Computed values

According to r2SCAN, tetragonal RaAgPoF(100) surface (P4/nmm, No. 129) (7.0 Å thick film) has a specific surface energy of 0.42 J/m².

At the vdW-DF-C09 level, substitutional Cr on the Mn site (Cr$_{\mathrm{Mn}}$) in hexagonal KMnCO$_{3}$F (P$\bar{6}$c2, No. 188) (site fraction 1/6) (remark: not the ground state) shows a total spin moment per cell of 29 Bohr magnetons and a largest single-site spin moment (m$_{max}$) of 4.561 Bohr magnetons.

According to r2SCAN, a neutral Y-on-Al antisite in YSc4AlN6 (P3m1) (48-atom cell) has a mean outward displacement of first-shell atoms from the defect site of 0.131 angstrom and a displacement d$_{max}$ of the most displaced host atom of 0.135 angstrom.

At the r2SCAN+SOC level, Cu substituting for Au (5-fold site) in Sr2Au3AgGa4 (C222) (1 in 9) shows a DOS within ~0.4 eV of E$_{F}$ of 0.428 states/eV per atom.

According to HSEsol, Mn substituting for Ru in Ti3Ru2Fe (P4/mmm) (25% Mn) (remark: doubtful: the average over energy may be far from the value at the Fermi level itself, and can even change the other way) has a DOS within ~0.4 eV of E$_{F}$ of 0.181 states/eV per atom.

At the r2SCAN level, a neutral K vacancy defect (Vac$_{\mathrm{K}}$) (next to 4 K and 6 Tl) in orthorhombic KTl (Cmce, No. 64) (calculated in a cell of 24 atoms) shows a total spin moment per cell of 1 Bohr magnetons and a largest single-site spin moment (m$_{max}$) of 0.056 Bohr magnetons.

According to PBEsol, monoclinic Au$_{2}$Ga$_{5}$ (C2/c, No. 15) (remark: without LO-TO splitting) has a maximum zone-center phonon frequency (no LO-TO splitting) of 265 cm^-1.

At the r2SCAN level, monoclinic Mg$_{2}$V$_{3}$O$_{8}$(100) surface (C2/m, No. 12) (4.9 Å thick film) shows a largest single-site spin moment (m$_{max}$) of 0.863 Bohr magnetons.

According to PBEsol, orthorhombic Ni$_{10}$InSn$_{5}$ (Immm, No. 71) has a volume of 13.9 Å³ per atom.

According to AM05, neutral interstitial O (O$_{\mathrm{i}}$) in orthorhombic CsRbPdSe$_{2}$ (Imm2, No. 44) (pure-element reservoirs, 35-atom supercell) (remark: doubtful: it includes the strain energy of another functional's geometry) has an energy of formation of -0.87 eV.

According to PET-OMat-S+D3(BJ) (machine-learned potential), a neutral As vacancy defect (Vac$_{\mathrm{As}}$) in InAs (indium-rich, 32 atoms/cell) has an energy of formation of 1.86 eV.

At the PBEsol level, PdNi3GeSi (P3m1) shows a softest optical mode frequency at q = 0 (negative if unstable) of 102.7 cm^-1.

According to HSE06, a neutral O vacancy (next to 1 Al, 1 Mn and 1 W) in orthorhombic Al2MnWO8 (#65) (supercell of 48 atoms) has a calculated energy of the lowest unoccupied state relative to the highest occupied state of 1.425 eV, a total spin moment per cell of 12 Bohr magnetons and a largest single-site spin moment (m$_{max}$) of 3.671 Bohr magnetons.

According to TPSS, monoclinic NaAuI$_{3}$(010) surface (C2/m, No. 12) (8.1 Å thick film) has an electron affinity (EA) of 5.23 eV.

At the HSE06 level, monoclinic ordered ZnSe$_{0.5}$Te$_{0.5}$(010) surface (Cm, No. 8) (6.2 Å thick film) shows a valence band maximum below the vacuum level of 5.99 eV.

At the r2SCAN level, substitutional Cu on the Au site (Cu$_{\mathrm{Au}}$) in A15 Zr$_{3}$Au (site fraction 1/8) shows a lattice parameter a of 5.500 angstrom, a mean dopant-site bond length (CN = 12) of 3.062 angstrom and a volume change per atom of -0.415 %.

According to PBEsol, a (100)-cut slab of BaSr$_{8}$Ca$_{4}$ (ca. 7 Å thick, in the ordered crystal's own setting) has a DOS within ~0.2 eV of E$_{F}$ of 1.364 states/eV per atom.

According to LDA, monoclinic Ti$_{6}$C$_{5}$O(010) surface (C2/m, No. 12) (13.6 Å thick film) (remark: doubtful: it includes the strain energy of another functional's geometry) has a specific surface energy of 4.49 J/m².

At the r2SCAN level, the (100) surface of LaCoGeN (P4/nmm) (7.6 Å film) shows a work function Φ of 3.06 eV.

At the PBEsol level, rock-salt ScAs(001) surface (13.5 Å thick film) shows a specific surface energy of 0.79 J/m².

At the AM05 level, a neutral As vacancy (3-fold site) in Ba3Au2Zn2As4 (P-3m1) (33-atom cell) (remark: doubtful) shows a total spin moment per cell of 0.329 Bohr magnetons and a largest single-site spin moment (m$_{max}$) of 0.053 Bohr magnetons.

According to PBEsol, tetragonal Co$_{3}$Cu(110) surface (P4/mmm, No. 123) (7.0 Å thick film) has a mean nearest-neighbour (NN) spacing of 2.386 angstrom, a film thickness measured between the outermost atomic centers of 5.264 angstrom and a shortest interatomic distance of 2.341 angstrom.

At the PBEsol level, a neutral Si vacancy defect (Vac$_{\mathrm{Si}}$) in willemite-II Si$_{3}$N$_{4}$ (I$\bar{4}$3d, No. 220) (nitrogen-rich, 28 atoms/cell) shows an energy of formation of 8.19 eV.

At the HSEsol level, tetragonal ScCo$_{4}$Sb$_{2}$ (P4$_{2}$/mnm, No. 136) shows a DOS within ~0.4 eV of E$_{F}$ of 0.220 states/eV per atom, a spin polarization P close to the Fermi level of -27.69 % and a largest single-site spin moment (m$_{max}$) of 1.840 Bohr magnetons.